- VTiHfN₃ in P3m1, #156: LDA (remark: doubtful: it includes the strain energy of another functional's geometry) heat of formation -2.11 eV per atom
- Y2CaSe4 in Fd-3m: MACE-MPA-0+D3(BJ) (machine-learned potential) heat of formation -1.90 eV per atom
- RuVO₄ in P2₁/c, #14: PBE (remark: doubtful: it includes the strain energy of another functional's geometry) heat of formation -1.46 eV per atom
- PbSn₃Se₄ in Pm3̄m, #221: PBEsol heat of formation -0.46 eV per atom
- TiZr₂HfO₈ in C222, #21: PBEsol heat of formation -3.44 eV per atom
- NbZrPbSrO₆ in P2/m, #10: PBE (remark: doubtful: it includes the strain energy of another functional's geometry) heat of formation -2.61 eV per atom
- SnZnCTe in R3m, #160: MACE-MPA-0 (machine-learned potential) heat of formation 0.44 eV per atom
- ordered GeS₀.₅Te₀.₅ in Cm, #8: PET-OMat-S (machine-learned potential) heat of formation -0.14 eV per atom
- PtAg₃ in Pm3̄m, #221: r²SCAN (remark: doubtful: it includes the strain energy of another functional's geometry) heat of formation -0.02 eV per atom
- Cu2O in Pn-3m: PBE (remark: doubtful: it includes the strain energy of another functional's geometry) heat of formation -0.37 eV per atom [observed: formation enthalpy = -168.6 kJ/mol (cubic)]
- NiCo₃GeSi₃ in Pm, #6: PBEsol heat of formation -0.54 eV per atom
- ordered Ga₀.₅Al₀.₅As in Pmn2₁, #31: r²SCAN heat of formation -0.54 eV per atom